{"formula": "alpha-quartz SiO2", "sg": "P3221", "case": "Sb on Si's site, in its lowest form at each charge", "xc": "DD-r2SCAN", "remark": "not checked against measurements", "Ω_rel at q = 0 [Å3]": 16.0}
{"formula": "OH-terminated amorphous Al2O3 (7.2 OH nm⁻²)", "case": "bis(ethylcyclopentadienyl)ruthenium adsorbed on a full inhibitor layer of ethanol (bound by EtOH + OH* → C2H5O* + H2O; 5.4 per nm²), slab cell with a surface area of 1.11 nm²", "xc": "transition-state theory on rev-vdW-DF2//r2SCAN+rVV10", "remark": "not checked against measurements; one patch of a glass that a learned potential made; the slab has a lower form; with estimated vibrations", "Arrhenius activation energy of molecular desorption at 250 °C [eV]": 0.55, "log10 of the molecular desorption rate constant in s⁻¹ at 150 °C": 11.7, "log10 of the molecular desorption rate constant in s⁻¹ at 250 °C": 12.9}
{"formula": "fluorinated monoclinic HfO2(-111) surface at a F coverage of 18.3 nm⁻²", "case": "top Hf atom (originally bonded to already come out onto the surface, 6.3 Å from its site, and has 6 F) carrying 4 H (the surface has 4 F fewer), after surface restructuring, in a cell of 1.31 nm²", "xc": "r2SCAN+rVV10", "remark": "the surface has many rebuilt forms, and lower ones may exist; the surface is metastable, as it has a lower form", "atoms-in-molecules (AIM) Bader charge of Hf [e]": 2.42, "total Bader charge of the ligands [e]": -2.07, "displacement of the Hf atom toward the vacuum [Å]": -1.26, "shortest Hf–surface bond length [Å]": 2.11, "number of unbroken bonds between the Hf atom and the surface": 2}
{"formula": "EtSH adsorbed on bare bixbyite Y2O3(111)", "case": "coverage 0.52 per nm², intact", "xc": "r2SCAN+rVV10", "remark": "not checked against measurements; at best metastable, as a reacted form is lower in r2SCAN+rVV10", "E_ads (negative for stable adsorption) [eV]": -1.08}
{"formula": "BaTiO3 perovskite containing 1 barium vacancy and 1 oxygen vacancy per 8 formula units", "case": "zero-stress geometry with Cm symmetry, lowest-energy atomic arrangement found, axes chosen so that a_pc ≤ b_pc ≤ c_pc", "xc": "DFT (PBEsol)", "remark": "not checked against measurements; includes local shifts around the defects", "average polar displacement of Ti along a [Å]": 0.035, "average Ti polar off-centering along b [Å]": 0.035, "average polar displacement of Ti along c [Å]": 0.129}
{"formula": "clean Mo(110) surface after uptake of 28.6 F atoms/nm²", "case": "removal of one surface atom as MoF4(g), A = 0.84 nm² per surface cell", "xc": "RPBE//r2SCAN+rVV10", "remark": "not checked against measurements; a rebuilt layer, which a real surface needn't reach; an upper bound", "ΔE_removal at the most favorable site found, with any ligands drawn from the surface [eV]": 0.80}
{"formula": "Ga and Y co-doped wurtzite AlN (4.17% and 4.17% of cation sites, respectively)", "case": "unstressed single-domain crystal, disorder represented by a single Al44Ga2Y2N48 quasirandom cell", "xc": "DFT (PBEsol)", "remark": "not checked against measurements", "piezoelectric constant e33 [C/m2]": 1.62, "piezoelectric constant e31 [C/m2]": -0.65, "piezoelectric constant e15 [C/m2]": -0.37, "piezoelectric modulus e31,f of a laterally clamped film [C/m2]": -1.19}
{"formula": "MoO2Cl2 adsorption on fluorinated rutile-phase TiO2(110) (5.2 F_t and 5.2 F_br per nm²)", "case": "adsorbed as the whole molecule, 0.87 per square nanometre", "xc": "rev-vdW-DF2//r2SCAN+rVV10", "remark": "not checked against measurements; depends on the slab's thickness; the surface is metastable, as it has a lower form", "E_ads (negative for stable adsorption) [eV]": -0.31}
{"formula": "F_ads on the Se surface of free-standing monolayer 2H-MoSSe (Janus)", "xc": "dielectric-dependent range-separated hybrid r2SCAN", "favored charge state with the Fermi energy at the gap centre [e]": -1, "highest accessible stable charge state q [e]": 1, "stable charge state, min. [e]": -1}
{"formula": "unpassivated silicon (100) in the p(2×2) tilted-dimer structure", "case": "intact adsorbed Zr(NMe2)4, surface concentration Γ = 0.85 nm⁻²", "xc": "r2SCAN on r2SCAN+rVV10 geometries", "change in vacuum level on adsorption (after minus before) [eV]": -1.46}
{"formula": "gas-phase dissociative electron attachment e⁻ + HfCp(OH)2 → Hf(OH)2⁻ + Cp", "xc": "r2SCAN-D4//ωB97X-D3(BJ)", "remark": "not checked against measurements", "thermodynamic energy threshold E_thr at 0 K [eV]": 4.09}
{"formula": "the reaction RuO(OH)* → RuO2* + H* on Ru(10-11)", "xc": "harmonic transition-state theory on optB88-vdW//rev-vdW-DF2", "remark": "the same calculation in rev-vdW-DF2 missed its lab check on barriers", "log10(k_f/s⁻¹) at 200 °C": 4.5, "log10(k_f/s⁻¹) at 300 °C": 6.1, "log10(k_f/s⁻¹) at 400 °C": 7.2, "log10 of the backward rate constant in site⁻¹ s⁻¹ at 300 °C and unit coverages": 2.9}